DFT results

Calculations on W2OsN [P63/mmc] with DFT (r2SCAN) yield an E_f of -0.21 eV per atom.
With DFT (r2SCAN), we obtain for Ti2CuHg [P4mm] an E_f of -0.11 eV per atom.